Computed values

yttrium borate (YBO3) (R-3c) by TASK → directional harmonic mean hole mass ⟨1/m_h*⟩⁻¹ 1.774 mₑ, median optical excitation energy 12.75 eV